Relaxed structures from a DFT study of Ar on Mo's site at the 1/2⟨111⟩ 71° mixed dislocation in Mo (Im-3m)

They can include metastable forms and reference structures, such as a clean host or a free molecule. Learned potentials proposed many of the starting structures, and made any amorphous part.

The defect in the dipole's cell (ArMo608), relaxed in PBEsol with the first 417 atoms held:
609
Lattice="37.2058 0 -0.4518 1.2365 31.0146 0.4354 0 0 8.1315" pbc="T T T"
Mo 36.503 13.11 -0.17
Mo 28.993 4.07 -0.117
Mo 36.82 4.25 -0.085
Mo 21.181 4.267 -0.144
Mo 25.13 6.333 -0.12
Mo 32.86 6.316 -0.112
Mo 17.371 6.608 -0.111
Mo 28.992 8.49 -0.117
Mo 36.648 8.634 -0.127
Mo 21.357 8.67 -0.1
Mo 32.789 10.741 -0.128
Mo 25.204 10.775 -0.101
Mo 28.992 12.929 -0.115
Mo 21.506 13.174 -0.055
Mo 13.905 9.036 0.001
Mo 17.725 11.089 -0.047
Mo 14.124 13.567 0.037
Mo 17.855 15.637 0.018
Mo 10.41 11.468 0.111
Mo 10.399 15.875 0.106
Mo 6.924 9.01 0.228
Mo 6.688 13.537 0.182
Mo 2.95 15.581 0.2
Mo 3.434 6.584 0.337
Mo 3.089 11.046 0.273
Mo 3.693 2.279 0.429
Mo 7.634 4.643 0.438
Mo 38.205 30.953 0.424
Mo 7.77 0.3 0.521
Mo 15.705 0.194 0.643
Mo 11.747 2.535 0.604
Mo 19.779 2.158 0.719
Mo 15.888 4.507 0.737
Mo 11.963 6.821 0.708
Mo 35.569 2.031 0.842
Mo 31.592 4.093 0.797
Mo 23.794 4.17 0.767
Mo 27.705 6.286 0.785
Mo 35.445 6.386 0.794
Mo 19.969 6.503 0.786
Mo 31.546 8.502 0.784
Mo 23.896 8.584 0.795
Mo 16.336 8.886 0.841
Mo 27.727 10.72 0.792
Mo 35.31 10.815 0.764
Mo 20.198 10.967 0.831
Mo 31.505 12.939 0.774
Mo 23.987 13.062 0.827
Mo 16.582 13.432 0.902
Mo 20.321 15.509 0.894
Mo 5.072 28.987 0.946
Mo 9.275 9.206 1.041
Mo 12.848 11.391 0.952
Mo 9.16 13.642 1.036
Mo 12.898 15.846 0.98
Mo 16.654 17.957 0.961
Mo 9.136 18.08 1.014
Mo 5.331 20.204 1.024
Mo 12.914 20.298 0.997
Mo 16.745 22.435 0.993
Mo 9.094 22.517 1.004
Mo 5.196 24.632 0.994
Mo 12.935 24.733 1.003
Mo 16.847 26.849 1.021
Mo 9.049 26.926 0.991
Mo 12.955 29.146 1.013
Mo 5.542 11.198 1.137
Mo 5.418 15.718 1.07
Mo 1.664 17.777 1.082
Mo 6.079 6.699 1.244
Mo 1.978 8.735 1.219
Mo 1.771 13.242 1.159
Mo 2.253 4.361 1.279
Mo 2.436 0.066 1.365
Mo 6.379 2.417 1.367
Mo 10.411 0.344 1.469
Mo 10.405 4.759 1.465
Mo 18.37 0.067 1.57
Mo 14.434 2.425 1.569
Mo 37.691 15.438 1.589
Mo 26.396 4.1 1.68
Mo 34.199 4.157 1.712
Mo 18.549 4.379 1.656
Mo 30.28 6.28 1.691
Mo 22.553 6.41 1.687
Mo 14.726 6.717 1.691
Mo 26.442 8.519 1.693
Mo 34.1 8.553 1.686
Mo 18.83 8.77 1.719
Mo 30.258 10.707 1.687
Mo 22.694 10.862 1.719
Mo 26.483 12.975 1.71
Mo 34.012 13.005 1.66
Mo 15.277 11.234 1.798
Mo 19.039 13.299 1.776
Mo 19.135 17.845 1.843
Mo 11.562 9.219 1.891
Mo 11.65 13.653 1.893
Mo 7.902 15.827 1.942
Mo 15.384 15.757 1.855
Mo 11.649 18.09 1.903
Mo 15.437 20.244 1.889
Mo 7.852 20.278 1.916
Mo 3.993 22.384 1.915
Mo 11.648 22.529 1.905
Mo 7.78 24.703 1.9
Mo 15.511 24.686 1.909
Mo 3.821 26.769 1.873
Mo 11.648 26.949 1.905
Mo 7.714 29.086 1.871
Mo 15.577 29.082 1.937
Mo 7.973 11.368 1.982
Mo 4.231 13.387 2.03
Mo 4.138 17.908 1.959
Mo 0.83 6.478 2.149
Mo 4.482 8.855 2.097
Mo 0.609 10.919 2.105
Mo 1.02 2.149 2.216
Mo 4.919 4.491 2.198
Mo 8.834 6.815 2.218
Mo 5.109 0.192 2.293
Mo 9.07 2.532 2.331
Mo 13.05 0.301 2.416
Mo 17.114 2.289 2.507
Mo 13.177 4.653 2.495
Mo 36.503 13.11 2.54
Mo 28.993 4.07 2.593
Mo 36.82 4.25 2.625
Mo 21.181 4.267 2.567
Mo 25.13 6.333 2.59
Mo 32.86 6.316 2.599
Mo 17.371 6.608 2.6
Mo 28.992 8.49 2.594
Mo 36.648 8.634 2.584
Mo 21.357 8.67 2.61
Mo 32.789 10.741 2.583
Mo 25.204 10.775 2.61
Mo 28.992 12.929 2.596
Mo 13.905 9.036 2.712
Mo 17.725 11.089 2.663
Mo 21.506 13.174 2.656
Mo 14.124 13.567 2.748
Mo 17.855 15.637 2.729
Mo 2.414 28.87 2.735
Mo 10.41 11.467 2.822
Mo 10.399 15.875 2.816
Mo 6.629 18.014 2.839
Mo 14.158 18.044 2.789
Mo 2.826 20.1 2.846
Mo 17.947 20.157 2.78
Mo 10.383 20.311 2.812
Mo 6.541 22.465 2.813
Mo 14.199 22.5 2.805
Mo 18.088 24.609 2.811
Mo 10.36 24.739 2.807
Mo 6.441 26.862 2.786
Mo 14.244 26.919 2.819
Mo 10.339 29.147 2.796
Mo 6.924 9.01 2.939
Mo 6.688 13.537 2.893
Mo 2.95 15.581 2.911
Mo 18.212 28.98 2.86
Mo 3.434 6.584 3.047
Mo 3.089 11.046 2.983
Mo 3.693 2.279 3.139
Mo 7.634 4.643 3.148
Mo 38.205 30.953 3.135
Mo 7.77 0.3 3.232
Mo 11.747 2.535 3.315
Mo 15.705 0.194 3.353
Mo 19.779 2.158 3.43
Mo 15.888 4.507 3.448
Mo 11.963 6.821 3.419
Mo 31.592 4.093 3.508
Mo 23.794 4.17 3.477
Mo 27.705 6.286 3.495
Mo 35.445 6.386 3.505
Mo 19.969 6.503 3.497
Mo 31.546 8.502 3.495
Mo 23.896 8.584 3.505
Mo 27.727 10.72 3.502
Mo 35.31 10.815 3.475
Mo 20.198 10.967 3.542
Mo 31.505 12.939 3.485
Mo 23.987 13.062 3.537
Mo 35.569 2.031 3.553
Mo 16.336 8.886 3.552
Mo 16.582 13.432 3.612
Mo 20.321 15.509 3.605
Mo 12.848 11.391 3.662
Mo 9.16 13.642 3.746
Mo 12.898 15.846 3.691
Mo 16.654 17.957 3.672
Mo 9.136 18.08 3.725
Mo 5.331 20.204 3.735
Mo 12.914 20.298 3.707
Mo 16.745 22.435 3.704
Mo 9.094 22.517 3.714
Mo 5.196 24.632 3.704
Mo 12.935 24.733 3.714
Mo 16.847 26.849 3.732
Mo 9.049 26.926 3.701
Mo 5.072 28.987 3.657
Mo 12.955 29.146 3.724
Mo 9.274 9.205 3.752
Mo 5.542 11.198 3.848
Mo 5.418 15.718 3.78
Mo 1.664 17.777 3.792
Mo 1.978 8.735 3.929
Mo 1.771 13.242 3.869
Mo 2.253 4.361 3.99
Mo 6.079 6.699 3.954
Mo 2.436 0.066 4.075
Mo 6.379 2.417 4.078
Mo 10.411 0.344 4.179
Mo 10.405 4.759 4.176
Mo 18.37 0.067 4.28
Mo 14.434 2.425 4.279
Mo 37.691 15.438 4.299
Mo 26.396 4.1 4.39
Mo 34.199 4.157 4.423
Mo 18.549 4.379 4.367
Mo 30.28 6.28 4.402
Mo 22.553 6.41 4.398
Mo 14.726 6.717 4.402
Mo 26.442 8.519 4.404
Mo 34.1 8.553 4.396
Mo 18.83 8.77 4.429
Mo 30.258 10.707 4.397
Mo 22.694 10.862 4.429
Mo 26.483 12.975 4.42
Mo 34.012 13.005 4.37
Mo 15.277 11.234 4.509
Mo 19.039 13.299 4.487
Mo 11.562 9.219 4.602
Mo 11.65 13.653 4.603
Mo 15.384 15.757 4.565
Mo 19.135 17.845 4.553
Mo 11.649 18.09 4.613
Mo 15.437 20.244 4.6
Mo 7.852 20.278 4.627
Mo 3.993 22.384 4.626
Mo 11.648 22.529 4.616
Mo 7.78 24.703 4.61
Mo 15.511 24.686 4.619
Mo 3.821 26.769 4.584
Mo 11.648 26.949 4.616
Mo 7.714 29.086 4.581
Mo 15.577 29.082 4.647
Mo 7.973 11.368 4.693
Mo 4.231 13.387 4.741
Mo 7.902 15.827 4.653
Mo 4.138 17.908 4.669
Mo 4.482 8.855 4.808
Mo 0.609 10.919 4.816
Mo 1.02 2.149 4.926
Mo 4.919 4.491 4.909
Mo 0.83 6.478 4.86
Mo 8.834 6.815 4.928
Mo 5.109 0.192 5.004
Mo 9.07 2.532 5.041
Mo 13.05 0.301 5.126
Mo 17.114 2.289 5.218
Mo 13.177 4.653 5.205
Mo 28.993 4.07 5.304
Mo 36.82 4.25 5.336
Mo 21.181 4.267 5.277
Mo 25.13 6.333 5.301
Mo 32.86 6.316 5.309
Mo 17.371 6.608 5.31
Mo 28.992 8.49 5.304
Mo 36.648 8.634 5.294
Mo 21.357 8.67 5.321
Mo 32.788 10.741 5.293
Mo 25.204 10.775 5.32
Mo 28.992 12.929 5.307
Mo 36.503 13.11 5.251
Mo 13.905 9.036 5.422
Mo 17.725 11.089 5.374
Mo 21.506 13.174 5.366
Mo 17.855 15.637 5.439
Mo 2.414 28.87 5.445
Mo 10.41 11.467 5.532
Mo 14.124 13.567 5.459
Mo 10.399 15.875 5.527
Mo 14.158 18.044 5.5
Mo 17.947 20.157 5.49
Mo 10.383 20.311 5.522
Mo 6.541 22.465 5.524
Mo 14.199 22.5 5.516
Mo 18.088 24.609 5.522
Mo 10.36 24.739 5.518
Mo 6.441 26.862 5.497
Mo 14.244 26.919 5.529
Mo 10.339 29.147 5.507
Mo 6.924 9.01 5.649
Mo 6.688 13.537 5.603
Mo 2.95 15.581 5.621
Mo 6.629 18.014 5.55
Mo 2.826 20.1 5.556
Mo 18.212 28.98 5.57
Mo 3.089 11.046 5.694
Mo 3.693 2.279 5.85
Mo 3.434 6.584 5.758
Mo 38.205 30.953 5.845
Mo 7.77 0.3 5.942
Mo 7.634 4.642 5.859
Mo 11.747 2.535 6.025
Mo 15.705 0.194 6.064
Mo 19.779 2.158 6.14
Mo 11.963 6.821 6.129
Mo 31.592 4.093 6.218
Mo 23.794 4.17 6.188
Mo 15.888 4.507 6.158
Mo 27.705 6.286 6.206
Mo 35.445 6.386 6.215
Mo 19.969 6.503 6.207
Mo 31.546 8.502 6.205
Mo 23.896 8.584 6.216
Mo 27.727 10.72 6.213
Mo 35.31 10.815 6.185
Mo 31.505 12.939 6.195
Mo 23.987 13.062 6.248
Mo 35.569 2.031 6.263
Mo 16.336 8.886 6.262
Mo 20.198 10.967 6.252
Mo 16.582 13.432 6.323
Mo 20.321 15.509 6.315
Mo 12.848 11.39 6.373
Mo 12.898 15.846 6.401
Mo 16.654 17.957 6.382
Mo 9.136 18.08 6.435
Mo 5.331 20.204 6.445
Mo 12.914 20.298 6.418
Mo 16.745 22.435 6.415
Mo 9.094 22.517 6.425
Mo 5.196 24.632 6.415
Mo 12.935 24.733 6.424
Mo 16.847 26.849 6.442
Mo 9.049 26.926 6.412
Mo 5.072 28.987 6.367
Mo 12.955 29.146 6.434
Mo 9.274 9.206 6.463
Mo 9.16 13.642 6.457
Mo 5.418 15.718 6.491
Mo 1.664 17.777 6.503
Mo 1.978 8.735 6.64
Mo 5.542 11.198 6.558
Mo 1.771 13.242 6.58
Mo 2.253 4.361 6.7
Mo 6.079 6.699 6.665
Mo 2.436 0.066 6.786
Mo 6.379 2.417 6.789
Mo 10.411 0.344 6.89
Mo 10.405 4.758 6.887
Mo 18.37 0.067 6.991
Mo 14.434 2.425 6.99
Mo 37.691 15.438 7.009
Mo 26.396 4.1 7.101
Mo 34.199 4.157 7.134
Mo 18.549 4.379 7.078
Mo 30.28 6.28 7.113
Mo 22.553 6.41 7.109
Mo 14.726 6.717 7.113
Mo 26.442 8.519 7.115
Mo 34.1 8.553 7.107
Mo 18.83 8.77 7.14
Mo 30.258 10.707 7.108
Mo 22.694 10.862 7.14
Mo 26.483 12.975 7.131
Mo 34.012 13.005 7.081
Mo 15.277 11.234 7.22
Mo 19.039 13.299 7.198
Mo 11.562 9.219 7.313
Mo 11.65 13.653 7.314
Mo 15.384 15.757 7.276
Mo 19.135 17.845 7.264
Mo 11.649 18.09 7.324
Mo 15.437 20.244 7.311
Mo 7.852 20.278 7.338
Mo 3.993 22.384 7.337
Mo 11.648 22.529 7.327
Mo 7.78 24.703 7.321
Mo 15.511 24.686 7.33
Mo 3.821 26.769 7.295
Mo 11.648 26.949 7.327
Mo 7.714 29.086 7.292
Mo 7.973 11.368 7.404
Mo 7.902 15.827 7.364
Mo 4.138 17.908 7.38
Mo 15.577 29.082 7.358
Mo 4.482 8.855 7.519
Mo 0.609 10.919 7.527
Mo 4.231 13.387 7.452
Mo 1.02 2.149 7.637
Mo 4.919 4.491 7.62
Mo 0.83 6.478 7.571
Mo 8.834 6.815 7.639
Mo 5.109 0.192 7.715
Mo 13.05 0.301 7.837
Mo 9.07 2.532 7.752
Mo 17.114 2.289 7.929
Mo 13.177 4.653 7.916
Mo 14.158 18.044 8.211
Mo 17.947 20.157 8.201
Mo 10.383 20.311 8.233
Mo 6.541 22.465 8.235
Mo 14.199 22.5 8.227
Mo 18.088 24.609 8.233
Mo 10.36 24.739 8.229
Mo 6.441 26.862 8.208
Mo 14.244 26.919 8.24
Mo 2.414 28.87 8.156
Mo 10.339 29.147 8.218
Mo 6.629 18.014 8.261
Mo 2.826 20.1 8.267
Mo 18.212 28.98 8.281
Mo 32.737 15.195 -0.155
Mo 25.066 1.934 -0.146
Mo 32.927 1.938 -0.077
Mo 25.256 15.256 -0.07
Mo 21.597 17.713 0.01
Mo 25.341 19.755 -0.02
Mo 21.794 22.244 0.07
Mo 25.85 24.277 0.089
Mo 22.089 26.641 0.133
Mo 26.207 28.588 0.214
Mo 22.273 30.952 0.219
Mo 30.231 30.666 0.332
Mo 30.365 26.313 0.359
Mo 34.283 28.618 0.436
Mo 34.626 24.324 0.54
Mo 35.096 19.824 0.648
Mo 35.221 15.303 0.717
Mo 31.478 17.383 0.747
Mo 31.369 21.794 0.717
Mo 27.685 1.871 0.778
Mo 27.744 15.167 0.806
Mo 27.778 19.613 0.818
Mo 24.054 17.575 0.884
Mo 24.271 22.116 0.944
Mo 20.435 20.048 0.957
Mo 1.462 22.281 1.02
Ar 28.992 24.058 1.04
Mo 20.668 24.516 0.999
Mo 24.742 26.504 1.048
Mo 1.194 26.66 0.961
Mo 20.86 28.863 1.069
Mo 28.907 28.453 1.201
Mo 24.94 30.819 1.152
Mo 32.875 30.725 1.271
Mo 33.066 26.406 1.379
Mo 36.961 28.749 1.363
Mo 37.551 19.971 1.513
Mo 33.721 22.014 1.54
Mo 37.226 24.435 1.453
Mo 22.43 2.039 1.638
Mo 33.948 17.489 1.602
Mo 30.3 1.874 1.705
Mo 30.242 15.144 1.68
Mo 26.511 17.438 1.747
Mo 30.22 19.555 1.675
Mo 22.784 15.376 1.767
Mo 22.899 19.919 1.833
Mo 26.668 21.925 1.794
Mo 19.277 22.348 1.889
Mo 23.242 24.406 1.907
Mo 19.458 26.754 1.932
Mo 27.427 26.379 2.034
Mo 23.528 28.728 1.989
Mo 27.598 30.703 2.084
Mo 31.607 28.509 2.195
Mo 35.539 30.836 2.21
Mo 31.991 24.198 2.331
Mo 35.751 26.54 2.306
Mo 36.164 22.164 2.397
Mo 36.408 17.632 2.468
Mo 32.661 19.661 2.514
Mo 25.067 1.934 2.563
Mo 32.926 1.938 2.631
Mo 32.738 15.196 2.555
Mo 25.257 15.256 2.641
Mo 28.989 17.364 2.6
Mo 29.03 21.76 2.623
Mo 21.597 17.714 2.721
Mo 25.349 19.775 2.692
Mo 21.793 22.244 2.781
Mo 25.858 24.291 2.814
Mo 2.611 24.539 2.799
Mo 22.083 26.642 2.844
Mo 26.219 28.569 2.916
Mo 22.271 30.953 2.928
Mo 30.235 30.674 3.041
Mo 30.32 26.313 3.103
Mo 34.283 28.623 3.148
Mo 34.59 24.328 3.253
Mo 35.221 15.303 3.428
Mo 35.093 19.826 3.357
Mo 31.342 21.846 3.436
Mo 27.685 1.869 3.489
Mo 27.744 15.169 3.517
Mo 31.478 17.382 3.459
Mo 27.777 19.61 3.536
Mo 24.051 17.574 3.593
Mo 20.435 20.048 3.667
Mo 24.269 22.12 3.664
Mo 1.462 22.279 3.73
Mo 20.662 24.516 3.713
Mo 1.194 26.661 3.672
Mo 24.733 26.506 3.762
Mo 20.863 28.862 3.78
Mo 28.671 24.224 3.889
Mo 28.917 28.48 3.917
Mo 24.936 30.827 3.86
Mo 32.879 30.732 3.988
Mo 33.063 26.409 4.094
Mo 36.959 28.748 4.075
Mo 37.55 19.971 4.224
Mo 37.228 24.435 4.161
Mo 22.432 2.035 4.348
Mo 33.949 17.49 4.313
Mo 33.708 22.017 4.253
Mo 30.299 1.876 4.416
Mo 30.241 15.145 4.39
Mo 30.223 19.557 4.381
Mo 22.785 15.377 4.478
Mo 26.509 17.44 4.455
Mo 22.903 19.919 4.541
Mo 26.698 21.976 4.495
Mo 19.277 22.347 4.599
Mo 23.251 24.408 4.615
Mo 19.457 26.755 4.642
Mo 27.451 26.381 4.709
Mo 23.53 28.735 4.697
Mo 27.59 30.706 4.795
Mo 31.591 28.493 4.904
Mo 35.541 30.836 4.921
Mo 31.899 24.214 5.021
Mo 35.75 26.539 5.014
Mo 36.165 22.165 5.103
Mo 36.408 17.633 5.177
Mo 32.655 19.669 5.224
Mo 25.068 1.934 5.275
Mo 32.925 1.935 5.345
Mo 32.738 15.196 5.265
Mo 28.992 17.363 5.312
Mo 29.044 21.745 5.315
Mo 25.256 15.255 5.351
Mo 21.596 17.713 5.432
Mo 25.347 19.765 5.399
Mo 21.791 22.248 5.493
Mo 25.877 24.294 5.523
Mo 2.611 24.539 5.51
Mo 22.085 26.638 5.555
Mo 26.21 28.583 5.642
Mo 22.271 30.952 5.64
Mo 30.278 26.242 5.79
Mo 30.239 30.668 5.755
Mo 34.279 28.625 5.859
Mo 34.615 24.323 5.958
Mo 35.22 15.304 6.138
Mo 35.095 19.824 6.067
Mo 27.686 1.868 6.199
Mo 27.744 15.168 6.227
Mo 31.481 17.381 6.17
Mo 27.775 19.607 6.249
Mo 31.343 21.856 6.161
Mo 24.051 17.573 6.303
Mo 28.619 24.142 6.346
Mo 20.435 20.048 6.377
Mo 24.271 22.112 6.361
Mo 1.462 22.279 6.441
Mo 20.662 24.516 6.423
Mo 1.195 26.66 6.382
Mo 24.737 26.517 6.467
Mo 20.862 28.861 6.489
Mo 28.896 28.473 6.617
Mo 24.939 30.822 6.569
Mo 32.881 30.734 6.694
Mo 33.072 26.397 6.787
Mo 36.96 28.748 6.784
Mo 37.551 19.971 6.934
Mo 37.23 24.434 6.871
Mo 33.95 17.489 7.023
Mo 33.724 22.01 6.957
Mo 30.3 1.875 7.128
Mo 22.431 2.037 7.06
Mo 30.243 15.145 7.101
Mo 30.219 19.56 7.095
Mo 22.784 15.376 7.189
Mo 26.513 17.437 7.165
Mo 26.672 21.947 7.196
Mo 22.899 19.916 7.252
Mo 19.277 22.348 7.311
Mo 23.271 24.41 7.327
Mo 27.439 26.362 7.416
Mo 19.457 26.754 7.353
Mo 23.526 28.731 7.411
Mo 27.597 30.707 7.509
Mo 31.58 28.474 7.618
Mo 35.54 30.837 7.632
Mo 32.029 24.191 7.73
Mo 35.754 26.54 7.725
Mo 36.169 22.161 7.816
Mo 36.408 17.633 7.889
Mo 32.657 19.667 7.931
Mo 28.99 17.363 8.022
Mo 29.006 21.779 8.029
Mo 2.612 24.539 8.221
